Computed values

DFT-r2SCAN gives a P substitutional on O (P$_\text{O}$) (site 3 of 5) in monoclinic Sc$_2$O$_3$ (1 out of 27) a substitution energy of 8.08 eV.

BEEF-vdW predicts that a Ga substitutional on Sn (Ga$_\text{Sn}$) in monoclinic Pd$_6$SnBi$_2$ in Cm (1 out of 4) (remark: doubtful: it includes the strain energy of another functional's geometry) has a substitution energy of 0.16 eV.

BLYP predicts that a Zr substitutional on Sr (Zr$_\text{Sr}$) (site 1 of 2) in rhombohedral Sr$_2$IrZn in R3m (1 out of 14) (remark: doubtful: it includes the strain energy of another functional's geometry) has a substitution energy of 0.57 eV.

DFT-HSE06 gives a Mn substitutional on Mg (Mn$_\text{Mg}$) in cubic Mg$_3$N$_2$ in Ia-3 (1 out of 24) a substitution energy of 0.76 eV.